First-principles data

Formula & Space group & Method & Remark & Alloy formation enthalpy from the P6422 parent compounds ZnTe and HgTe [meV atom⁻¹] \\
\hline
Hg5 Te6 Zn1 & No. 23 & mBEEF & doubtful: it includes the strain energy of another functional's geometry & 8.080 \\